formula	symmetry	functional	excess enthalpy over a mechanical mixture of F-43m InP and F-43m BP [meV atom⁻¹]
In3BP4	P-43m	rSCAN	228.0
InB3P4	P-43m	rSCAN	458.2